Calculated properties

bare alpha-Al2O3 (0001), surface O atom (bonded to 2 Al, and to C of the adsorbate; 0.5 Å above the adsorbate-free surface's top heavy atom) beside reacted CF2 (split into CF (on Al and O) and F (on Al)), coverage 0.73 per nm² by r2SCAN+rVV10 (remark: other products may be lower) => minimum bond distance r_min(O–Al) 2.01 Å, O-Al bond length (max) 2.17 Å, O–C(ads) bond length 1.29 Å